Ag1 Co2 Ta1 (P4/mmm) by GGA-PBE => ΔH$_{f}$ 0.1 eV/atom
Li2SbAsO6 (R3) by r²SCAN => ΔH$_{f}$ -1.8 eV/atom
Co3 Fe2 Ni1 O8 (R-3m) by GGA-PBEsol (remark: doubtful) => ΔH$_{f}$ -1.1 eV/atom
Ge1 O8 Si1 Sn2 (Immm) by PBEsol+D3(BJ) => ΔH$_{f}$ -2.0 eV/atom
Re2 S6 W1, two-dimensional (2D) nanosheet by PET-OMat-S (machine-learned potential) => ΔH$_{f}$ -0.5 eV/atom
Pt3 Se4 Te2 (P3m1) by PBE+D3(BJ) => ΔH$_{f}$ -0.4 eV/atom
C54-TiSi$_{2}$ by GGA-PBEsol => ΔH$_{f}$ -0.7 eV/atom [lab value: formation enthalpy = -42.9 kcal/mol (298 K)]
Al5 As5 Ga3 Sb3 (Cm) by r²SCAN => ΔH$_{f}$ -0.4 eV/atom
Mg4AgAu3 (Im-3m) by SevenNet-l3i5 (machine-learned potential) => ΔH$_{f}$ -0.5 eV/atom
B2 Ga3 In1 P6 (C2) by MACE-MPA-0 (machine-learned potential) => ΔH$_{f}$ -0.2 eV/atom
Fe1 Mn1 Te2 (P-3m1) by GGA-PBE => ΔH$_{f}$ 0.0 eV/atom
As2 Pb1 Si1 (R3m), two-dimensional (2D) nanosheet, 1 layer by PET-OMat-S+D3(BJ) (machine-learned potential) => ΔH$_{f}$ 0.2 eV/atom
Ba1 Ge2 Zr1 (Pmn2$_{1}$) by GGA-PBE (remark: doubtful: it includes the strain energy of another functional's geometry) => ΔH$_{f}$ -0.5 eV/atom
Ba1 Hf2 O6 Pb1 (P4/mmm) by GGA-PBEsol => ΔH$_{f}$ -3.1 eV/atom
B2CS (R3m) by PET-OMAD-S (machine-learned potential) => ΔH$_{f}$ -0.1 eV/atom
Ge1 N8 Si2 Sn1 Zn4 (P1) by GGA-PBEsol (remark: doubtful: it includes the strain energy of another functional's geometry) => ΔH$_{f}$ -0.5 eV/atom
As4 In6 P1 Sb1 (Cm) by SevenNet-0 (machine-learned potential) => ΔH$_{f}$ -0.2 eV/atom
Al8 K1 Y1 (C2/m) by PET-OMat-S (machine-learned potential) => ΔH$_{f}$ -0.1 eV/atom
As2 K4 Zn1 (R-3m) by rev-vdW-DF2 => ΔH$_{f}$ -0.5 eV/atom
ordered Sn$_{0.1875}$Si$_{0.125}$Ge$_{0.6875}$ (Pm) by LDA => ΔH$_{f}$ 0.1 eV/atom
Si4 Ta1 W1 (Cmmm) by GGA-PBEsol => ΔH$_{f}$ -0.5 eV/atom
Co2 Ni1 Si6 (I4/mmm) by GGA-PBEsol => ΔH$_{f}$ -0.6 eV/atom
In3P2As (P3m1) by r²SCAN (remark: doubtful: it includes the strain energy of another functional's geometry) => ΔH$_{f}$ -0.4 eV/atom
Ge2 Pt6 Si1 (P-6) by GGA-PBEsol => ΔH$_{f}$ -0.5 eV/atom
Al2 Bi1 O6 Ti1 (R3) by GGA-PBE => ΔH$_{f}$ -2.4 eV/atom
Al4 Nb3 O16 Ta1 (Immm) by r²SCAN => ΔH$_{f}$ -3.1 eV/atom
Cr1 Cu1 S2 (R3m) by SevenNet-l3i5 (machine-learned potential) => ΔH$_{f}$ -0.5 eV/atom
Hf1 S1 Se1 (P3m1), two-dimensional (2D) nanosheet, 1 layer by PBE+D3(BJ) => ΔH$_{f}$ -1.4 eV/atom
K5Cl3Br2 (C2/m) by PET-MAD-S 1.6 (machine-learned potential) => ΔH$_{f}$ -2.2 eV/atom
C3 Ge2 Pb1 (P3m1), two-dimensional (2D) nanosheet, 1 layer by PET-MAD-S 1.6 (machine-learned potential) (remark: doubtful: it includes the strain energy of another functional's geometry) => ΔH$_{f}$ 1.0 eV/atom
Tl2ScAlF8 (I4/mmm) by GGA-PBE (remark: doubtful: it includes the strain energy of another functional's geometry) => ΔH$_{f}$ -3.1 eV/atom
rutile CrO2 (P42/mnm) by vdW-DF-cx (remark: doubtful: it includes the strain energy of another functional's geometry) => ΔH$_{f}$ -2.1 eV/atom [lab value: formation enthalpy = -598 kJ/mol (298 K)]